First-principles data

We ran r2SCAN+rVV10 shifted to the HSE06 gap on CuPuH2Cl8 (P-1) and found that its static refractive index n(0) is 1.84, its high-frequency relative permittivity is 3.40, its n(589 nm) is 1.91, its birefringence Δn at long wavelengths is 0.156, its Δn(589 nm) is 0.175 and its Abbe number is 13.